DFT results

When SOCl₂(ads) on clean Ir(111) (coverage 0.98 per nm², reacted: split into SO (on Ir) and 2 × Cl (on Ir), 2 S-Cl bonds opened) is calculated with vdW-DF2, the d_min(S_ads-Ir_surf) is 2.36 Å.